DFT results

Compound  Case  Functional  Remark  Barrier height measured from the adsorbed state [eV]  Transition state energy with respect to the separated reactants [eV]  E_a,rev (from the adsorbed products) [eV]  max_(i<j) (E_j − E_i) along the reaction path, including desorption [eV]
α-quartz SiO2(0001) with 9.7 geminal silanols per nm²  etch step (*O)SiF3 + H2O(g) → *OH + SiF3(OH)(g) (H2O breaking the last Si-O back bond; once the site has reacted with 1 HF), 1.44 nm² cell  HSE06-D3(BJ)//r2SCAN+rVV10  r2SCAN+rVV10 missed its lab check on barriers  1.29  0.88  1.26  1.29